Q: What does G0W0@ωB97X-D3(BJ)//ωB97X-D3(BJ) give for gaseous Sn(OH)(iPr-amd) (name: (N,N'-diisopropylacetamidinato)(hydroxo)tin) (remark: not checked against measurements)?
A: The binding energy of occupied level 2 (counted from the highest, with levels of like energy grouped) is 10.0 eV, the binding energy of occupied level 3 (counted from the highest, with levels of like energy grouped) is 10.3 eV, the binding energy of occupied level 4 (counted from the highest, with levels of like energy grouped) is 11.1 eV, the binding energy of occupied level 5 (counted from the highest, with levels of like energy grouped) is 11.6 eV, the binding energy of occupied level 6 (counted from the highest, with levels of like energy grouped) is 12.3 eV and the binding energy of occupied level 7 (counted from the highest, with levels of like energy grouped) is 12.5 eV.

Task: estimate the G0W0@ωB97X-D3(BJ)//ωB97X-D3(BJ) result for gaseous In(NH2) (name: amidoindium) (remark: not checked against measurements).
Answer: binding energy of occupied level 2 (counted from the highest, with levels of like energy grouped) 8.7 eV, binding energy of occupied level 3 (counted from the highest, with levels of like energy grouped) 13.4 eV, binding energy of occupied level 4 (counted from the highest, with levels of like energy grouped) 15.3 eV, binding energy of occupied level 5 (counted from the highest, with levels of like energy grouped) 23.8 eV, binding energy of occupied level 6 (counted from the highest, with levels of like energy grouped) 24.2 eV and binding energy of occupied level 7 (counted from the highest, with levels of like energy grouped) 25.3 eV

Task: estimate the G0W0@ωB97X-D3(BJ)//ωB97X-D3(BJ) result for gaseous Al(vinyl)3 (name: trivinylaluminium) (remark: not checked against measurements).
Answer: binding energy of occupied level 2 (counted from the highest, with levels of like energy grouped) 10.3 eV, binding energy of occupied level 3 (counted from the highest, with levels of like energy grouped) 10.6 eV, binding energy of occupied level 4 (counted from the highest, with levels of like energy grouped) 12.5 eV, binding energy of occupied level 5 (counted from the highest, with levels of like energy grouped) 13.7 eV, binding energy of occupied level 6 (counted from the highest, with levels of like energy grouped) 14.2 eV and binding energy of occupied level 7 (counted from the highest, with levels of like energy grouped) 15.6 eV

Task: estimate the G0W0@ωB97X-D3(BJ)//ωB97X-D3(BJ) result for gaseous ZnCl(O2CH) (name: chloro(formato)zinc) (remark: not checked against measurements).
Answer: binding energy of occupied level 2 (counted from the highest, with levels of like energy grouped) 11.7 eV, binding energy of occupied level 3 (counted from the highest, with levels of like energy grouped) 12.2 eV, binding energy of occupied level 4 (counted from the highest, with levels of like energy grouped) 12.3 eV, binding energy of occupied level 5 (counted from the highest, with levels of like energy grouped) 12.6 eV, binding energy of occupied level 6 (counted from the highest, with levels of like energy grouped) 13.8 eV and binding energy of occupied level 7 (counted from the highest, with levels of like energy grouped) 16.0 eV